DFT results

With Stillinger-Weber (force field), we obtain for Hg4TeSe3 (P-43m, cubic) a K0 of 49 GPa. Calculations on NaLaHf2O6 (I-42m, tetragonal) with HSE03 yield a calculated E_gap of 5.39 eV. With GGA-PBEsol, we obtain for In incorporated on the Sc sublattice in thortveitite (scandium disilicate) (C2/m, monoclinic) (site fraction 1/6) (remark: doubtful: it includes the strain energy of another functional's geometry) a substitutional energy of 5.31 eV. With PBE+D3(BJ), we obtain for Sc incorporated on the Mo sublattice in 2H-molybdenum disulphide (P63/mmc, hexagonal) ((0001)-oriented, in-plane biaxial strain of +0.75%, 1 of 8 sites doped) an a of 3.173 Å, a c of 11.98 Å, an average bond length at the dopant site (6 nearest neighbors) of 2.467 Å and a ΔV/V (per-atom volumes) of -0.671 %. With GGA-PBEsol, we obtain for K2TlLi3I3Br3 (Cm, monoclinic) a theoretical density of 4.261 g/cm3, an average distance from each atom to its closest neighbor of 2.979 Å, an a of 7.458 Å, a lattice parameter b of 12.92 Å, a c of 7.873 Å and a conventional-cell β of 108.4 degrees. With r²SCAN, we obtain for KMgBi (P4/nmm) a formation energy per atom of -0.62 eV atom⁻¹. With SevenNet-l3i5 (machine-learned potential), we obtain for TlInP2 (R3m, rhombohedral) a formation energy per atom of 0.00 eV atom⁻¹. Calculations on a neutral Ni vacancy in Ru2CoNiAl4 (R-3m) (32-atom cell) with GGA-PBEsol yield an average outward displacement of the defect's nearest neighbors of -0.039 Å and a largest displacement magnitude among host-lattice atoms of 0.041 Å. Calculations on the (111) surface of antifluorite Na2S (Fm-3m) (15.1 Å film) with GGA-PBE yield an E_vac − E_VBM of 4.00 eV. With GGA-PBEsol, we obtain for Cs incorporated on the Ba sublattice in Ba2Ag2PBi (P-6m2, hexagonal) (x_Cs = 5.56%) a N(E) within ~0.4 eV of EF of 0.100 states/eV per atom. Calculations on Ta incorporated on the Zr sublattice in ZrAgCu4 (F-43m, cubic) (site fraction 1/4) with GGA-PBEsol (remark: doubtful: the average over energy may be far from the value at the Fermi level itself, and can even change the other way) yield a N(E) within ~0.4 eV of EF of 0.444 states/eV per atom. Calculations on N incorporated on the O sublattice (3-fold site) in Au2ZnSiO4 (P-3m1, trigonal) (x_N = 25%) with r²SCAN (remark: doubtful) yield a N(E) within ~0.4 eV of EF of 0.376 states/eV per atom. Calculations on RuIr2VO8 (Cmm2, orthorhombic) with GGA-PBE yield an a of 6.400 Å, a lattice parameter b of 6.417 Å and a c of 6.201 Å. With HSE06@PBE, we obtain for α-bismuth(III) oxide a calculated E_gap of 3.30 eV. As measured, Bi2O3 (P21/c) has a band gap of 2.8 eV (approximate). Calculations on TaNb5CN2 (Cm, monoclinic) with r²SCAN yield a theoretical density of 9.287 g/cm3, an average distance from each atom to its closest neighbor of 2.165 Å, an a of 5.344 Å, a lattice parameter b of 9.236 Å, a c of 4.966 Å and a conventional-cell β of 90.09 degrees. With SevenNet-l3i5 (machine-learned potential), we obtain for CoAl4 (R-3m, rhombohedral) a Hill shear modulus of 26.78 GPa, an E_Hill of 73.65 GPa, a C11 of 136.8 GPa, a C12 of 86.01 GPa, a C13 of 68.67 GPa and a C33 of 162.7 GPa. Calculations on the (11-20) face of GeSiCSn (P3m1, trigonal) (film thickness 5.6 Å) with PBE+D3 (remark: doubtful: it includes the strain energy of another functional's geometry) yield a surface energy σ of 1.12 J/m². With GGA-PBEsol, we obtain for VTaO4 (Cmmm, orthorhombic) a formation energy per atom of -2.66 eV atom⁻¹. With HSE06@PBE, we obtain for the (0001) face of lonsdaleite (carbon) (hydrogen-terminated film, 12.5 Å thick) a calculated E_gap of 3.02 eV. In experiments on bulk C (diamond), the band gap is 5.5 eV (indirect, CVD diamond, EELS). Calculations on a (10-10) film of CdSe (about 15 Å thick, with S for the outermost Se) with GGA-PBEsol yield an E_vac − E_VBM of 5.80 eV. Calculations on Sb incorporated on the Ge sublattice in SiGe2N4 (I-42d, tetragonal) (site fraction 1/8) with GGA-PBEsol (remark: doubtful) yield a total spin magnetic moment of the cell of 0.110 μ_B and a max. atomic spin moment ms of 0.020 μ_B. Calculations on β-AlGaO3 with LAK (remark: doubtful: it includes the strain energy of another functional's geometry) yield a ΔH_mix relative to Ga2O3 (C2/m) and Al2O3 (C2/m) of 9.884 meV/atom. With r2SCAN+D4, we obtain for a 2D sheet of InGaS2 (R3m, rhombohedral) (3 ML) a calculated lowest direct band-gap energy E_dir of 1.555 eV. Calculations on the (001) face of pseudobrookite ferric titanate (film thickness 10.1 Å) with GGA-PBE (remark: not the ground state) yield a work function φ of 5.01 eV.